First-principles data

We ran r²SCAN+U on Sr2Cr(CO3)F5 (P21/c) and found that its electron effective mass at 12° from the c axis is 23 m0, its me* along b is 36 m0 and its electron effective mass at 12° from the normal to the bc plane is 47 m0.
When F5LiSn2 (Cc) is calculated with r2SCAN, the me* along b is 0.56 m0, the electron effective mass at 10° from the normal to the bc plane is 0.69 m0 and the electron effective mass at 10° from the c axis is 1.2 m0.
When Ag2Br8SnTl (P-1) is calculated with r²SCAN+rVV10, the electron effective mass me* (4° off the b-axis) is 1.3 m0 and the electron effective mass at 16° from the normal to the ab plane is 4.1 m0.
When F6Hg3PaSe2 (C2/m) is calculated with r²SCAN+rVV10, the electron effective mass at 4° from the normal to the ab plane is 3.1 m0, the effective electron mass at 4° to the a direction is 23 m0 and the me* along b is 27 m0.
When CdIO4Re (C2/m) is calculated with r2SCAN, the me* along b is 3.1 m0, the electron effective mass along a is 7.3 m0 and the electron effective mass perpendicular to the ab plane is 9.7 m0.
We ran r2SCAN on AcHLiN (P4/nmm) and found that its electron effective mass in the ab plane is 0.31 m0 and its electron m* (∥ c) is 0.80 m0.
We ran r2SCAN on Li3Np3PaS8 (R-3m) and found that its electron effective mass in the ab plane is 0.66 m0 and its electron m* (∥ c) is 0.90 m0.
We ran r²SCAN+U on La4CoO8 (Cmmm) and found that its me* along b is 1.9 m0, its electron effective mass along a is 3.1 m0 and its electron m* (∥ c) is 17 m0.
When Cl3Cs2Li (C2/c) is calculated with r²SCAN+rVV10, the me* along b is 0.41 m0, the electron effective mass at 3° from the normal to the bc plane is 0.42 m0 and the electron effective mass at 3° from the c axis is 0.47 m0.
When Ac5NaS8 (I-4) is calculated with r²SCAN+rVV10, the electron effective mass in the ab plane is 0.60 m0 and the electron m* (∥ c) is 1.1 m0.
We ran r2SCAN on CeCs2O4Sr (P2/m) and found that its me* along b is 14 m0.
We ran r²SCAN+rVV10 on K3SrCd2Cl9 (P-3m1) and found that its electron effective mass in the ab plane is 0.35 m0 and its electron m* (∥ c) is 0.55 m0.
We ran r²SCAN+rVV10 on aluminium monoselenide (R3m) and found that its electron effective mass in the ab plane is 0.43 m0 and its electron m* (∥ c) is 0.61 m0.
When C14H10CdN6Zn (Cccm) is calculated with r²SCAN+rVV10, the me* along b is 5.5 m0, the electron m* (∥ c) is 8.2 m0 and the electron effective mass along a is 12 m0.
When Li3S6ScTi2 (P-1) is calculated with r2SCAN, the electron mass 17° off the [1−11] direction is 0.81 m0, the electron effective mass me* (19° off the b-axis) is 1.1 m0 and the electron mass 14° off the [10−1] direction is 3.3 m0.
When calcium dicarbide-III (C2/m) is calculated with r2SCAN, the effective electron mass at 31° to the a direction is 0.39 m0, the electron effective mass at 31° from the normal to the ab plane is 0.61 m0 and the me* along b is 0.64 m0.
We ran r²SCAN+rVV10 on Rb3VO3Se (R3c) and found that its electron effective mass in the ab plane is 10 m0 and its electron m* (∥ c) is 15 m0.
When Cu3MnV4O14 (P1) is calculated with r²SCAN+U, the electron mass 6° off the [1−10] direction is 4.6 m0 and the electron effective mass at 6° from the normal to the ab plane is 6.4 m0.
When ordered Zr0.5Ti0.5S2 (P-3m1) is calculated with r²SCAN+rVV10, the electron effective mass in the ab plane is 0.74 m0 and the electron m* (∥ c) is 3.4 m0.
We ran r2SCAN on BiMgO3 (R-3) and found that its electron effective mass in the ab plane is 0.75 m0 and its electron m* (∥ c) is 0.67 m0.
When Cs3Nb2I9 (P63/mmc) is calculated with r²SCAN+rVV10, the electron effective mass in the ab plane is 28 m0 and the electron m* (∥ c) is 15 m0.
We ran r2SCAN on BaO8P2Si (C2/m) and found that its electron effective mass at 39° from the normal to the bc plane is 0.52 m0, its me* along b is 0.52 m0 and its electron effective mass at 39° from the c axis is 0.60 m0.
When δ-caesium tin iodide is calculated with r²SCAN+rVV10, the me* along b is 0.24 m0, the electron effective mass along a is 1.9 m0 and the electron m* (∥ c) is 21 m0.
When magnesium chloride hydroxide (P63mc) is calculated with r²SCAN+rVV10, the electron effective mass in the ab plane is 0.45 m0 and the electron m* (∥ c) is 0.36 m0.
When AcTe2Tl (R-3m) is calculated with r²SCAN+rVV10, the electron effective mass in the ab plane is 0.46 m0 and the electron m* (∥ c) is 1.1 m0.
When AgF6Zn2 (P42/mnm) is calculated with r2SCAN, the electron effective mass in the ab plane is 12 m0.
When cesium monosilicide (I41/acd) is calculated with r2SCAN, the electron effective mass in the ab plane is 0.79 m0 and the electron m* (∥ c) is 0.62 m0.
We ran r2SCAN on O5Sn2Zn (Cmcm) and found that its electron m* (∥ c) is 0.24 m0, its electron effective mass along a is 0.26 m0 and its me* along b is 0.26 m0.
When Br2CuFeI2 (P1) is calculated with r²SCAN+U+rVV10, the effective electron mass at 8° to the a direction is 5.5 m0, the conduction-band effective mass 12° off the ac-plane normal is 16 m0 and the electron effective mass at 17° from the normal to the ab plane is 30 m0.
When AgCl6LiRu (P-31c) is calculated with r2SCAN, the electron effective mass in the ab plane is 4.9 m0.
We ran r²SCAN+U on MnV(PO4)2F2 (P-1) and found that its electron effective mass along a is 0.73 m0 and its electron effective mass at 18° from the c axis is 11 m0.
When O7SrTl2V2 (R32) is calculated with r2SCAN, the electron effective mass in the ab plane is 6.1 m0 and the electron m* (∥ c) is 6.5 m0.